First-principles data

## (2×1) oxygen-covered Mo(110) surface (½ ML in threefold sites), reaction Ru(tmm)(CO)3 → C7H5O3Ru* + H* (by C-H scission, on the surface's metal atoms; Ru(tmm)(CO)3 = tricarbonyl(trimethylenemethane)ruthenium), simulation cell cross-section 1.12 nm²
r2SCAN+rVV10 results
remark: this method missed its lab check on barriers; the saddle may be that of another motion
transition-state energy (relative to the separated reactants): 0.04 eV

## amorphous SiO2 with 4.1 OH/nm², reaction O-H* + Mn(iPr-amd)2 → O-Mn(iPr-amd)* + HiPr-amd (Mn(iPr-amd)2 = bis(N,N'-diisopropylacetamidinato)manganese) at a full inhibitor layer of (dimethylamino)trimethylsilane (bound by SiMe3(NMe2) + H* → SiC3H9* + C2H7N; 2.8 per nm²), less one molecule per cell,, cell footprint 1.45 nm², gas pressure set to 10 Pa
transition-state theory on HSE06-D3(BJ)//r2SCAN+rVV10 results
remark: not checked against measurements; one patch of a glass that a learned potential made; the slab has a lower form; with estimated vibrations
log10 of the reverse rate constant in s⁻¹ (250 °C): 4.5
log10 of the reaction probability per collision (250 °C): -7.6

## hydroxylated rutile SnO2(110) with terminal and bridging OH at 4.7 and 4.7 per nm² respectively, reaction O-[C3H9Si]* + Hf(NMe2)4 → O-Hf(NMe2)3* + [C3H9Si]NMe2 (Hf(NMe2)4 = tetrakis(dimethylamido)hafnium) at a full inhibitor layer of (dimethylamino)trimethylsilane (bound by SiMe3(NMe2) + H* → SiC3H9* + C2H7N; 2.3 per nm²), simulation cell cross-section 1.29 nm²
rev-vdW-DF2//r2SCAN+rVV10 results
remark: not checked against measurements; a higher saddle may lie on the way; an unconfirmed saddle; may be too low, as electrons probably enter the slab's coarsely sampled conduction band; other bonds change too; sensitive to the slab's thickness; the true top may be higher
transition-state energy (relative to the separated reactants): 1.23 eV
activation barrier (from the adsorbed state): 1.80 eV

## AlN(0001), with NH2 on three in four of the top Al atoms and NH3 on the rest, carrying the product of N-H* + Ru(acac)2(CO)2 → N-Ru(acac)(CO)2* + Hacac, reaction Ru(acac)(CO)2* + H2 → RuH(CO)2* + Hacac, cell footprint 1.00 nm², gas pressure set to 10 Pa
transition-state theory on ωB97M-V//r2SCAN+rVV10 results
remark: not checked against measurements; the polar slab has an unscreened field; the precursor's own reaction is doubtful
Arrhenius activation energy of desorption of the gaseous product (250 °C): 0.75 eV
log10 of the rate constant of desorption of the gaseous product in s⁻¹ (250 °C): 9.6

## disordered RuO2 on Ru(0001) with an OH density of 3.8 nm⁻² (ruthenium native-oxide model), reaction Ru(EtCp)2 → C14H17Ru* + H* (by C-H scission; Ru(EtCp)2 = bis(ethylcyclopentadienyl)ruthenium) at a full inhibitor layer of acetic acid (bound by AcOH + OH* → C2H3O2* + H2O; 3.8 per nm²), less one molecule per cell,, simulation cell cross-section 1.57 nm²
r2SCAN+rVV10 results
remark: not checked against measurements; one patch of a glass that a learned potential made; the reference layer relaxed to a lower form
reaction energy (from the separated reactants to the adsorbed products): -0.31 eV

## clean TiN(100) surface, reaction [CH3O3S]* + MoCl5 → Cl* + [CH3O3S]MoCl4* at a full inhibitor layer of methanesulfonic acid (bound by MeSO3H → CH3SO3* + ½ H2; 5.6 per nm²), less one molecule per cell,, cell footprint 1.78 nm², gas pressure set to 10 Pa
transition-state theory on r2SCAN+rVV10 results
remark: not checked against measurements; each molecule is taken to wait as the bound ion; from a constrained structure, not a true saddle; the adsorbed precursor is ionized, so this holds only at about one per cell; with estimated vibrations
log10 of the prefactor of the reaction from the adsorbed state in s⁻¹ (400 °C): 10.8
log10 of the rate constant of the reaction from the adsorbed state in s⁻¹ (400 °C): -20.2

## Si0.5Ge0.5(100) surface in which each Si–Ge dimer has OH on Si and H on Ge, with the OH alternating between the two sides of the row, tricarbonyl(trimethylenemethane)ruthenium adsorbed on a full inhibitor layer of (dimethylamino)trimethylsilane (bound by SiMe3(NMe2) + H* → SiC3H9* + C2H7N; 3.3 per nm²), less one molecule per cell,, simulation cell cross-section 1.22 nm²
optB88-vdW//r2SCAN+rVV10 results
remark: not checked against measurements; one random arrangement of the alloy
molecular adsorption energy (negative if bound): -0.74 eV

## pristine C54-TiSi2(001), H2 adsorbed on a full inhibitor layer of butylphosphonic acid (bound by BuPO3H2 → PC4H10O3* + H*; 3.8 per nm²), simulation cell cross-section 1.57 nm²
rev-vdW-DF2//r2SCAN+rVV10 results
remark: r2SCAN+rVV10 missed its lab check on layers' densities and losses; the slab has a lower form
molecular adsorption energy (negative if bound): -0.02 eV

## bare Ru(0001), reaction MeSO3H → CH3O3S* + H* (by C-H scission; MeSO3H = methanesulfonic acid), 1.01 nm² cell
RPBE//r2SCAN+rVV10 results
remark: not checked against measurements
reaction energy (from the separated reactants to the adsorbed products, with the surface annealed): -0.13 eV

## bare W(110) slab, reaction [C4H11O3P]* + Mo(cht)(CO)3 → [C4H11O3P]Mo(cht)(CO)2* + CO (Mo(cht)(CO)3 = tricarbonyl(cycloheptatriene)molybdenum) at a full inhibitor layer of butylphosphonic acid (bound by BuPO3H2 → PC4H10O3* + ½ H2; 5.4 per nm²), cell footprint 1.48 nm², gas pressure set to 10 Pa
transition-state theory on optB88-vdW//r2SCAN+rVV10 results
remark: not checked against measurements; from a constrained structure, not a true saddle; the final products' energy is unknown; with estimated vibrations
log10 of the net rate per site in s⁻¹, ignoring competing reactions (150 °C): -68.7
log10 of the net rate per site in s⁻¹, ignoring competing reactions (250 °C): -56.4
log10 of the net rate per site in s⁻¹, ignoring competing reactions (350 °C): -48.1

## bare Cu(111) slab, reaction C4H9S* + H2 → Et2S + H* at a full inhibitor layer of diethyl sulfide (bound by Et2S → C4H9S* + ½ H2; 2.7 per nm²), simulation cell cross-section 1.48 nm²
optB88-vdW//r2SCAN+rVV10 results
remark: r2SCAN+rVV10 missed its lab check on layers' densities and losses
transition-state energy (relative to the separated reactants): 0.75 eV
largest barrier from a minimum on the path itself: 0.72 eV
reaction energy (from the separated reactants to the adsorbed products): -0.87 eV

## amorphous HfO2 with 6.7 OH/nm², reaction HfCl4 → HfCl3* + Cl* at a full inhibitor layer of FC6H4NH2 (bound by FC6H4NH2 + OH* → C6H5NF* + H2O; 3.3 per nm²), less one molecule per cell,, cell footprint 1.19 nm², gas pressure set to 10 Pa
transition-state theory on r2SCAN+rVV10 results
remark: not checked against measurements; one patch of a glass that a learned potential made; with estimated vibrations
log10 of the prefactor of the reaction from the adsorbed state in s⁻¹ (250 °C): 12.7
log10 of the rate constant of the reaction from the adsorbed state in s⁻¹ (250 °C): -0.2

## amorphous Si3N4 with 4.3 NH2 and 4.3 NH per nm², tetrakis(dimethylamido)hafnium adsorbed on a full inhibitor layer of benzoic acid (bound by PhCOOH + NH2* → C7H5O2* + NH3; 4.3 per nm²), less one molecule per cell,, 1.16 nm² cell
HSE06-D3(BJ)//r2SCAN+rVV10 results
remark: not checked against measurements; one patch of a glass that a learned potential made; the slab has a lower form
molecular adsorption energy (negative if bound): -0.83 eV

## bare NiSi(010) surface, indexed in Pnma with b as the shortest axis, reaction [C4H9S]* + MoO2Cl2 → Cl* + [C4H9S]MoO2Cl at a full inhibitor layer of butanethiol (bound by BuSH → C4H9S* + H*; 4.4 per nm²), less one molecule per cell,, simulation cell cross-section 1.13 nm²
r2SCAN+rVV10 results
remark: not checked against measurements; other bonds change too; the reference layer relaxed to a lower form; the slab has a lower form
reaction energy (from the separated reactants to the adsorbed products): -0.66 eV
reaction energy (from the separated reactants to the separated products): 0.15 eV

## wurtzite CoO(0001) with 5.7 bridging OH per nm² (a model of cobalt's native oxide), HfCl4 adsorbed on a full inhibitor layer of butylphosphonic acid (bound by BuPO3H2 → PC4H10O3* + H*; 2.8 per nm²), 1.40 nm² cell
rev-vdW-DF2//r2SCAN+rVV10 results
remark: not checked against measurements; it binds more strongly between the inhibitors; this method nearly closes the oxide's gap
molecular adsorption energy (negative if bound): -1.31 eV

## pristine Ge(100) with tilted dimers in a p(2×2) arrangement, reaction Ge2H6 → GeH3* + GeH3*, simulation cell cross-section 1.28 nm²
rev-vdW-DF2//r2SCAN+rVV10 results
remark: not checked against measurements
reaction energy (from the separated reactants to the adsorbed products): -1.62 eV

## bare Cu(111) versus hydroxylated monoclinic HfO2(-111), with 2.3 terminal OH and 2.3 bridging OH per nm², initial uptake of (cyclopentadienyl)tris(dimethylamido)hafnium with no inhibitor, precursor partial pressure 10 Pa
transition-state theory on rev-vdW-DF2//r2SCAN+rVV10 (no better than guessing on published processes) results
remark: this method missed its lab check on sticking probabilities; first steps on ideal surfaces, not a film's selectivity; this approach missed its lab check on selectivity; uptake on Cu(111) may be too high
log10 of the uptake rate on Cu(111) over that on crystalline HfO2 (150 °C): -1.6
log10 of the uptake rate on Cu(111) over that on crystalline HfO2 (250 °C): -2.4
log10 of the uptake rate on Cu(111) over that on crystalline HfO2 (350 °C): -2.1

## amorphous WO3 with 4.1 × 10¹⁴ OH/cm² (model of W native oxide), reaction Ru(EtCp)(dmpd) → C14H19Ru* + H* (by C-H scission; Ru(EtCp)(dmpd) = (2,4-dimethylpentadienyl)(ethylcyclopentadienyl)ruthenium), cell footprint 1.46 nm², gas pressure set to 10 Pa
transition-state theory on r2SCAN+rVV10 results
remark: this method missed its lab check on sticking probabilities; an upper limit; from a constrained structure, not a true saddle; one patch of a glass that a learned potential made; with estimated vibrations
log10 of the prefactor of the reaction from the adsorbed state in s⁻¹ (250 °C): 12.9
log10 of the rate constant of the reaction from the adsorbed state in s⁻¹ (250 °C): -9.5

## hydroxylated monoclinic ZrO2(-111), with 4.5 bridging OH per nm², carrying the product of O-H* + MoOCl4 → O-MoOCl3* + HCl, H2 adsorbed, 1.33 nm² cell
transition-state theory on HSE06-D3(BJ)//r2SCAN+rVV10 results
remark: not checked against measurements
log10 of the rate constant of molecular desorption in s⁻¹ (150 °C): 12.8

## Cu native-oxide surrogate, Cu2O(100) with 5.6 bridging OH per square nanometer, reaction O-H* + hexyne → O-(hexyne·H)* (with one of the surface's O pulled off it and onto the C; hexyne = 3-hexyne), simulation cell cross-section 1.43 nm²
HSE06-D3(BJ)//r2SCAN+rVV10 results
remark: r2SCAN+rVV10 missed its lab check on barriers; a lower path may exist
activation barrier (from the adsorbed state): 1.98 eV
transition-state energy (relative to the separated reactants): 1.14 eV

## bare cubic TaN(100), distorted, reaction [C2H5O]* + HfCl4 → Cl* + [C2H5O]HfCl3 at a full inhibitor layer of ethanol (bound by EtOH → C2H5O* + ½ H2; 7.8 per nm²), less one molecule per cell,, cell footprint 1.54 nm², gas pressure set to 10 Pa
transition-state theory on optB88-vdW//r2SCAN+rVV10 results
remark: not checked against measurements; a higher saddle may lie on the way; an unconfirmed saddle; in the adsorbed product the ligand only bridges to the surface; its electronic state is in doubt; the ideal slab's distortion is peculiar to this cell; with estimated vibrations
log10 of the net rate per site in s⁻¹, ignoring competing reactions (150 °C): -27.0
log10 of the net rate per site in s⁻¹, ignoring competing reactions (250 °C): -22.0
log10 of the net rate per site in s⁻¹, ignoring competing reactions (350 °C): -18.6

## amorphous TiO2 with 4.1 OH/nm², reaction O-[C3H9Si]* + TiCl4 → O-TiCl3* + [C3H9Si]Cl at a full inhibitor layer of (dimethylamino)trimethylsilane (bound by SiMe3(NMe2) + H* → SiC3H9* + C2H7N; 3.4 per nm²), simulation cell cross-section 1.46 nm²
r2SCAN+rVV10 results
remark: not checked against measurements; one patch of a glass that a learned potential made
transition-state energy (relative to the separated reactants): 0.32 eV
activation barrier (from the adsorbed state): 1.46 eV
reaction energy (from the separated reactants to the adsorbed products): -0.89 eV
reaction energy (from the separated reactants to the separated products): -0.49 eV

## Si(100)-(2×1):Cl with one Cl per dimer atom, reaction Cl* + MoOCl4 → MoOCl5* (bound by one of its O in the place of that Cl), simulation cell cross-section 1.18 nm²
r2SCAN+rVV10 results
Mo-Cl distance at the transition state (a bond that the reaction forms): 2.74 Å
O-Si distance at the transition state (a bond that the reaction forms): 2.17 Å
Cl-Si distance at the transition state (a bond that the reaction breaks): 2.18 Å
lower bound on the transition state's imaginary frequency: 163 cm-1

## amorphous Ta2O5 with 4.7 OH/nm², tricarbonyl(trimethylenemethane)ruthenium adsorbed on a full inhibitor layer of butylphosphonic acid (bound by BuPO3H2 + OH* → PC4H10O3* + H2O; 4.7 per nm²), less one molecule per cell,, simulation cell cross-section 1.27 nm²
rev-vdW-DF2//r2SCAN+rVV10 results
remark: not checked against measurements; one patch of a glass that a learned potential made; the reference layer relaxed to a lower form; the slab has a lower form
molecular adsorption energy (negative if bound): -0.57 eV

## amorphous Al2O3 with 7.2 OH per nm², reaction [C6H5N]H* + InCp → [C6H5N]In* + CpH (InCp = (cyclopentadienyl)indium) at a full inhibitor layer of aniline (bound by aniline + OH* → C6H6N* + H2O; 4.5 per nm²), less one molecule per cell,, 1.11 nm² cell, gas at 10 Pa
transition-state theory on ωB97M-V//r2SCAN+rVV10 results
remark: not checked against measurements; one patch of a glass that a learned potential made; the slab has a lower form; with estimated vibrations
log10 of the rate constant of the reaction from the adsorbed state in s⁻¹ (250 °C): -1.2